Calculated properties

Within HSE06-D3(BJ)//r2SCAN+rVV10, the reaction [C5H7O2]* + HfCpCl3 → Cl* + [C5H7O2]Hf(C5H5)Cl2* (HfCpCl3 = trichloro(cyclopentadienyl)hafnium) at a full inhibitor layer of acetylacetone (enol) (bound by Hacac + OH* → C5H7O2* + H2O; 3.3 per nm²) on a-HfO₂ with a surface OH coverage of 6.7 per nm² (1.19 nm² supercell) (remark: not checked against measurements; from a constrained structure, not a true saddle; one patch of a glass that a learned potential made; the true top may be higher) is found to have an apparent activation energy relative to the separated reactants of 0.78 eV.
The reaction Hf(MeCp)2Me2 → HfC7H10* + C6H7* + CH3* (in which further bonds part too; Hf(MeCp)2Me2 = dimethylbis(methylcyclopentadienyl)hafnium) on bare Ru(0001) (1.57 nm² cell) was studied in optB88-vdW//r2SCAN+rVV10 (remark: r2SCAN+rVV10 missed its lab check on barriers; a higher saddle may lie on the way; a lower path may exist; other bonds change too; the saddle may be that of another motion), where its apparent activation energy relative to the separated reactants equals -2.03 eV.
The reaction [C4H10Si]H* + HfCl4 → [C4H10Si]HfCl3* + HCl at a full inhibitor layer of butylsilane (bound by SiH3(nBu) → SiC4H11* + ½ H2; 4.7 per nm²), less one molecule per cell, on pristine W(110) (1.48 nm² supercell) was studied in optB88-vdW//r2SCAN+rVV10 (remark: not checked against measurements; the reference layer relaxed to a lower form; the top may be a constrained point on the way into the layer), where its apparent activation energy relative to the separated reactants equals -0.28 eV.
The reaction [C4H10Si]H* + MoO2Cl2 → [C4H10Si]MoO2Cl* + HCl at a full inhibitor layer of butylsilane (bound by SiH3(nBu) → SiC4H11* + ½ H2; 5.6 per nm²) on bare (100) face of TiN (1.78 nm² supercell) was studied in optB88-vdW//r2SCAN+rVV10 (remark: not checked against measurements; the reference layer relaxed to a lower form; the top may be a constrained point on the way into the layer), where its apparent activation energy relative to the separated reactants equals 2.70 eV.
The reaction O-H* + Ir(MeCp)(chd) → O-Ir(chd)* + MeCpH (Ir(MeCp)(chd) = (1,3-cyclohexadiene)(methylcyclopentadienyl)iridium) at a full inhibitor layer of (dimethylamino)trimethylsilane (bound by SiMe3(NMe2) + H* → SiC3H9* + C2H7N; 2.8 per nm²), less one molecule per cell, on a-SiO₂ with a surface OH coverage of 4.1 per nm² (1.45 nm² supercell) was studied in HSE06-D3(BJ)//r2SCAN+rVV10 (remark: not checked against measurements; one patch of a glass that a learned potential made; the slab has a lower form), where its apparent activation energy relative to the separated reactants equals 1.44 eV, its surface reaction barrier starting from the adsorbed state equals 2.23 eV, its shift of the transition-state energy by the inhibitor, inhibited less uninhibited surface, each at its best site equals 0.63 eV, its ΔEr for forming the adsorbed products from the non-interacting reactants equals 0.77 eV and its overall energy change of reaction from isolated reactants to isolated products equals 1.40 eV.
The reaction MoCl5 → MoCl4* + Cl* at a full inhibitor layer of aniline (bound by aniline → C6H6N* + ½ H2; 3.7 per nm²), less one molecule per cell, on pristine Cu(110) (1.08 nm² supercell) was studied in optB88-vdW//r2SCAN+rVV10 (remark: not checked against measurements; other bonds change too; the inhibitors move aside, over an unknown barrier), where its apparent activation energy relative to the separated reactants equals -2.99 eV, its surface reaction barrier starting from the adsorbed state equals 0.30 eV, its shift of the transition-state energy by the inhibitor, inhibited less uninhibited surface, each at its best site equals 0.64 eV and its ΔEr for forming the adsorbed products from the non-interacting reactants equals -3.13 eV.